According to PBE0-D3(BJ)//ωB97X-D3(BJ), the reactant complex of the gas-phase ligand exchange Co(CH2CHCH2)(CO)3 + AlH3 → CoH(CO)3 + AlH2(CH2CHCH2) (singlet) (remark: not checked against measurements) has a H(298 K) − ΣH(free reactants, 298 K) of -46.8 kJ mol⁻¹.

According to PW6B95-D3(BJ)//ωB97X-D3(BJ), the product complex of the gas-phase protolysis Ti(N(CH3)2)4 + N2H4 → Ti(N(CH3)2)3(NH2NH) + HN(CH3)2 (total electron spin 0) (remark: not checked against measurements) has a H(298 K) − ΣH(free reactants, 298 K) of -42.8 kJ mol⁻¹.

At the ωB97M-V//ωB97X-D3(BJ) level, the entrance-channel complex of the gas-phase Al(CH3)3 + SiH3NHSiH3 → Al(N(SiH3)2)(CH3)2 + CH4 reaction (singlet; second reactant: a molecular model of an imide bridge; surface modeled: silicon nitride) (remark: not checked against measurements) shows a H(298 K) − ΣH(free reactants, 298 K) of -70.4 kJ mol⁻¹.

At the ωB97M-V//ωB97X-D3(BJ) level, the reactant complex of the gas-phase reaction Mo(MeCp)(CO)2(NO) + Si(NH2)4 → Mo(NH2)(CO)2(NO) + Si(NH2)3(cyclo[C(CH3)CHCHCHCH]) (singlet; second reactant: a molecular model of an amino group; surface modeled: silicon nitride) (remark: not checked against measurements) shows a H(298 K) − ΣH(free reactants, 298 K) of -23.6 kJ mol⁻¹.

At the PW6B95-D3(BJ)//ωB97X-D3(BJ) level, the precursor complex in the gas-phase ligand metathesis of WOCl4 with AlH3 giving WH(O)Cl3 and AlH2Cl (total electron spin 0) (remark: not checked against measurements) shows a H(298 K) − ΣH(free reactants, 298 K) of -99.7 kJ mol⁻¹.

According to ωB97M-V//ωB97X-D3(BJ), the encounter complex in the gas-phase silyl-transfer reaction between CoCl2 and SiH4 yielding Co(SiH3)Cl and HCl (multiplicity = 4) (remark: not checked against measurements) has a H(298 K) − ΣH(free reactants, 298 K) of -23.1 kJ mol⁻¹.

At the PW6B95-D3(BJ)//ωB97X-D3(BJ) level, the pre-reaction complex of the gas-phase reaction MoCl5 + Si(CH3)(OSiH3)3 → Mo(CH3)Cl4 + SiCl(OSiH3)3 (doublet; second reactant: a molecular model of a methyl; surface modeled: a low-k organosilicate) (remark: not checked against measurements) shows a H(298 K) − ΣH(free reactants, 298 K) of -46.0 kJ mol⁻¹.

At the r²SCAN-D4//ωB97X-D3(BJ) level, the pre-reaction complex of the gas-phase reaction MoCl5 + Si(NH2)4 → Mo(NH2)Cl4 + SiCl(NH2)3 (doublet; second reactant: a molecular model of an amino group; surface modeled: silicon nitride) (remark: not checked against measurements) shows a H(298 K) − ΣH(free reactants, 298 K) of -109.0 kJ mol⁻¹.

At the ωB97M-V//ωB97X-D3(BJ) level, the prereactive complex in the gas-phase abstraction reaction of WF6 with SiCl3 forming WF5 and SiCl3F (doublet state) (remark: not checked against measurements; strong spin-orbit coupling is left out) shows a H(298 K) − ΣH(free reactants, 298 K) of -5.6 kJ mol⁻¹.

At the PW6B95-D3(BJ)//ωB97X-D3(BJ) level, an intermediate of the gas-phase ligand exchange Co(acac)2 + AlH3 → CoH(acac) + AlH2(acac) (quartet, with both the old and the new bonds; acac: acetylacetonate) (remark: not checked against measurements) shows a H(298 K) − ΣH(free reactants, 298 K) of -136.0 kJ mol⁻¹.

At the PW6B95-D3(BJ)//ωB97X-D3(BJ) level, an intermediate of the gas-phase reaction HfCpCl3 + HOSiH2OSiH2OH → Hf(OSiH2OSiH2OH)Cl3 + CpH (singlet, whose only reacting bonds are the old Hf-C and the old H-O and the new Hf-O and the new H-C; path: direct proton transfer from the second OH; second reactant: a molecular model of a pair of neighbouring silanols; surface modeled: silica) (remark: not checked against measurements) shows a H(298 K) − ΣH(free reactants, 298 K) of -74.0 kJ mol⁻¹.

At the PBE0-D3(BJ)//ωB97X-D3(BJ) level, the product complex for the gas-phase ligand-exchange reaction AlH(CH3)2 + AlI3 → AlH(CH3)I + Al(CH3)I2 (total electron spin 0) (remark: not checked against measurements) shows a H(298 K) − ΣH(free reactants, 298 K) of -156.0 kJ mol⁻¹.